First-principles data

| compound | case | theory | remark | change in electrostatic potential difference (top vacuum minus bottom vacuum) [V] | change in the valence band offset (H-MoTe2's edge minus the polar layer's) [eV] | change in the conduction band offset (H-MoTe2's edge minus the polar layer's) [eV] | change in the mean electrostatic potential at H-MoTe2's atoms relative to the polar layer's [V] |
|---|---|---|---|---|---|---|---|
| H-phase MoTe2 monolayer supported on a polar α-In2Se3-like Ga2Te3 monolayer | 2×2 on √3×√3 cells, rotated by 30°, the polar layer strained to fit, as the polar layer's dipole switches from away from H-MoTe2 to toward it | optB86b-vdW | not checked against measurements; rough, as the gap is nearly or fully closed | 1.317 | -0.575 | -0.604 | 0.571 |